Calculated properties

Tl2BiAsCl8 (space group No. 71) was studied in DFT (PBEsol), where its average bond length from As to its 6 closest atoms equals 2.508 Å.